Computed values

(001)-oriented monoclinic HfO2 with an aminated surface of 3.8 NH2 bridges and 3.8 OH bridges per nm², reaction N-H* + RuO4 → N-RuO3(OH)* (with one of the surface's N pulled off it and onto the Ru in the product's settled form), 1.06 nm² of surface per supercell; HSE06-D3(BJ)//r²SCAN+rVV10 (remark: not checked against measurements; the slab has a lower form); reaction energy (from the separated reactants to the adsorbed products, with the surface annealed) -1.31 eV